Crystal	Case	Functional	Remark	Result
clean W(110)	reaction Mo(CO)6 → Mo(CO)6* (between the inhibitors) at a full inhibitor layer of butyl(dimethylamino)dimethylsilane (bound by SiMe2(nBu)(NMe2) → SiC8H20N* + ½ H2; 2.0 per nm²), 1.48 nm² cell	r2SCAN+rVV10	not checked against measurements; the inhibitors move aside, over an unknown barrier; the top may be a constrained point on the way into the layer	energy of the transition state with respect to the separated reactants 1.06 eV; E_a from the adsorbed state 1.63 eV
amorphous Al2O3 with 7.2×10¹⁴ OH/cm²	reaction O-H* + Ru(EtCp)2 → O-Ru(EtCp)* + EtCpH (Ru(EtCp)2 = bis(ethylcyclopentadienyl)ruthenium) at a full inhibitor layer of bis(dimethylamino)dimethylsilane (bound by SiMe2(NMe2)2 + H* → SiC4H12N* + C2H7N; 1.8 per nm²), less one molecule per cell,, 1.11 nm² cell	HSE06-D3(BJ)//r2SCAN+rVV10	not checked against measurements; an unconfirmed saddle; one patch of a glass that a learned potential made; the slab has a lower form	energy of the transition state with respect to the separated reactants 0.92 eV; E_a from the adsorbed state 2.20 eV; inhibitor-induced shift in transition-state energy (inhibited minus uninhibited surface, each at its best site) -0.04 eV
SiOCH, modeled as methylated amorphous SiO2 with 2.8 Si-CH3 and 1.4 OH per nm²	reaction OH* + AcOH → OAc* + H2O (AcOH = acetic acid), 1.45 nm² cell	rev-vdW-DF2//r2SCAN+rVV10	r2SCAN+rVV10 missed its lab check on barriers; one patch of a glass that a learned potential made; the slab may have a lower form	energy of the transition state with respect to the separated reactants 0.05 eV
bare Ru(0001)	reaction HfCp(NMe2)3 → C11H22HfN3* + H* (by C-H scission; HfCp(NMe2)3 = (cyclopentadienyl)tris(dimethylamido)hafnium) at a full inhibitor layer of bis(dimethylamino)dimethylsilane (bound by SiMe2(NMe2)2 → SiC6H17N2* + ½ H2; 1.9 per nm²), 1.57 nm² cell	r2SCAN+rVV10	not checked against measurements; an unconfirmed saddle; the inhibitors move aside, over an unknown barrier	energy of the transition state with respect to the separated reactants 0.34 eV; E_a from the adsorbed state 1.14 eV; inhibitor-induced shift in transition-state energy (inhibited minus uninhibited surface, each at its best site) 3.39 eV
clean Mo(110)	reaction MoO2Cl2 → MoO2Cl* + Cl* at a full inhibitor layer of methanethiol (bound by MeSH → CH3S* + ½ H2; 7.8 per nm²), less one molecule per cell,, 1.54 nm² cell	optB88-vdW//r2SCAN+rVV10	not checked against measurements	energy of the transition state with respect to the separated reactants -0.44 eV; E_a from the adsorbed state 1.75 eV
a-Si3N4 with 4.3 NH2/nm² and 4.3 NH/nm²	reaction N-H* + HfCp2Cl2 → N-Hf(C5H5)2Cl* + HCl (HfCp2Cl2 = dichlorobis(cyclopentadienyl)hafnium), 1.16 nm² cell	rev-vdW-DF2//r2SCAN+rVV10	r2SCAN+rVV10 missed its lab check on barriers; its edge-sharing tetrahedra may be unusually reactive; one patch of a glass that a learned potential made; the slab has a lower form	energy of the transition state with respect to the separated reactants 0.05 eV
pristine TiN(100)	reaction RuCp2 → C10H9Ru* + H* (by C-H scission, with the H going to the surface's N; RuCp2 = bis(cyclopentadienyl)ruthenium) at a full inhibitor layer of butanal (bound by butanal → C4H7O* + ½ H2; 5.6 per nm²), less one molecule per cell,, 1.78 nm² cell	r2SCAN+rVV10	not checked against measurements; a spectator ligand has slipped on or left its metal; an unconfirmed saddle	energy of the transition state with respect to the separated reactants 2.81 eV; E_a from the adsorbed state 3.46 eV; inhibitor-induced shift in transition-state energy (inhibited minus uninhibited surface, each at its best site) 2.58 eV
amorphous HfO2 with 6.7×10¹⁴ OH/cm²	reaction [C2H5O]* + HfCp(NMe2)3 → NMe2* + [C2H5O]Hf(C5H5)(NMe2)2 (HfCp(NMe2)3 = (cyclopentadienyl)tris(dimethylamido)hafnium) at a full inhibitor layer of ethanol (bound by EtOH + OH* → C2H5O* + H2O; 5.9 per nm²), less one molecule per cell,, 1.19 nm² cell	ωB97M-V//r2SCAN+rVV10	not checked against measurements; a higher saddle may lie on the way; from a constrained structure, not a true saddle; one patch of a glass that a learned potential made; the constraint may raise the top	energy of the transition state with respect to the separated reactants 1.62 eV; E_a from the adsorbed state 2.70 eV